compound & case & method & remark & initial-state contribution to the O 1s binding energy shift from the average over O atoms in the defect-free film [eV] & ΔE$_{B}$(O 1s, initial state) with respect to the same site in the defect-free cell [eV] \\
\hline
amorphous InGaZnO$_{4}$ generated with a cooling rate of 270 K/ps & O atom (bonded to 1 In, 1 Ga and 1 Zn; 3.59 Å from the defect) at interstitial H (charge +1; as a hydroxyl; nearest metals Ga at 2.3 Å, Zn at 2.5 Å, Zn at 2.7 Å, In at 2.8 Å and In at 3.5 Å) & DFT (r2SCAN) & not checked against measurements; a learned potential made the glass; includes a lasting rearrangement of the glass; without the cell's charged background, about 0.2 eV higher per unit of positive charge; with the core hole its sign may differ & -0.36 & 0.01 \\